First-principles data

Compound  Space group  Case  Functional  Remark  Spin-spin contribution to the zero-field splitting D [MHz]  Absolute value of the rhombic ZFS parameter E (spin-spin part) [MHz]
4H-silicon carbide  P63mc  boron substitutional on silicon adjacent to a magnesium substitutional on silicon (B_Si–Mg_Si), 4H polytype, charge +1, spin 1, on the quasi-cubic site of Si and the quasi-cubic site of Si, about C1 symmetry  r²SCAN on HSE06 geometries  such values missed their lab check; not corrected for spin contamination  1547  210